1. reaction Ru(dmbd)(CO)3* → Ru(CH3C(CH)C(CH2)CH3)(CO)3* + H* on Ru(0001) precovered with 7.5 H per nm², 1.59 nm² cell, dmbd: 2,3-dimethylbutadiene: harmonic transition-state theory on RPBE//rev-vdW-DF2 (remark: DFT didn't follow the whole path; may be too fast, as any rise to the separated fragments isn't counted) base-10 logarithm of the reaction probability per incident gas molecule at 300 °C, if not blocked by the layer -6.8
2. surface reaction Rh(CH₂CHCH₂)₃_ads → Rh(CH₂CHCH₂)₂(CH₂CHCH)_ads + H_ads on Rh(111) with 12.7 × 10¹⁴ cm⁻² of preadsorbed H, in-plane cell area 1.57 nm²: harmonic transition-state theory on optB88-vdW//rev-vdW-DF2 (remark: the same calculation in rev-vdW-DF2 missed its lab check on clean surfaces' barriers; any barrier to entering the layer is left out; may be too fast, as any rise to the separated fragments isn't counted) base-10 logarithm of the reaction probability per incident gas molecule at 300 °C, if not blocked by the layer 0.0
3. decomposition of surface-bound CH₃OH to surface-bound CH₂OH and H on Mo(110) with 2.7 coadsorbed CH₂CHCH₂ per nm², in-plane cell area 1.12 nm²: harmonic transition-state theory on optB88-vdW//rev-vdW-DF2 (remark: the same calculation in rev-vdW-DF2 missed its lab check on clean surfaces' barriers; any barrier to entering the layer is left out) base-10 logarithm of the reaction probability per incident gas molecule at 300 °C, if not blocked by the layer -4.2
4. C₂H₂* → 2 CH* on Si-precovered Ir(111) (16.5 Si/nm²), in-plane cell area 1.03 nm²: harmonic transition-state theory on rev-vdW-DF2 (remark: this method missed its lab check on clean surfaces' barriers; the layer has a lower arrangement that the search missed; the surface itself rearranges; the layer is metastable) log₁₀ of the surface reaction probability per collision from the gas phase at 300 °C 0.0
5. Cl loss from SiCl₄* to give SiCl₃* and Cl* on the Si-terminated (112) facet of tetragonal-phase MoSi₂ already carrying 7.3 N adatoms per nm², in-plane cell area 1.24 nm²: harmonic transition-state theory on RPBE//rev-vdW-DF2 (remark: the layer has a lower arrangement that the search missed; the surface itself rearranges; may include a further rebuilding of the surface) base-10 logarithm of the reaction probability per incident gas molecule at 300 °C, if not blocked by the layer -15.4
6. the reaction Ni(tmeda)Cl2* → Ni(CH3N(CH2)CH2CH2N(CH3)CH3)Cl2* + H* on Al/Ni-terminated NiAl(110) precovered with 12.2 Al per nm², 1.64 nm² cell, tmeda: tetramethylethylenediamine: harmonic transition-state theory on rev-vdW-DF2 (remark: this method missed its lab check on clean surfaces' barriers; only an estimate, as no saddle converged; may be too fast, as any rise to the separated fragments isn't counted) log₁₀ of the surface reaction probability per collision from the gas phase at 300 °C 0.0
7. reaction Al(acac)Cl2* → AlCl2* + acac* on Al-terminated θ-CuAl2(001), acac: acetylacetonate: harmonic transition-state theory on RPBE//rev-vdW-DF2 (remark: DFT didn't follow the whole path) log₁₀ of the surface reaction probability per collision from the gas phase at 300 °C -11.4